Computed values

Hf2NiAsP in P6_3/mmc
functional: PBEsol
elastic constant C33: 198.3 GPa
elastic constant C44: 114.7 GPa
Poisson's ratio (Hill average): 0.284
longitudinal speed of sound in a polycrystal: 5.104 km/s
transverse speed of sound in a polycrystal: 2.803 km/s
elastic Debye temperature: 369.7 K